Simulation summary

Formula & Symmetry & Functional & ΔE$_{mix}$ vs. R$\bar{3}$m Sc$_3$InN$_4$ and R$\bar{3}$m Al$_3$InN$_4$ [meV/atom] \\
\hline
monoclinic ScAl$_5$In$_2$N$_8$ (scandium aluminum indium nitride) & P2/m & DFT (PBEsol) & 25.02 \\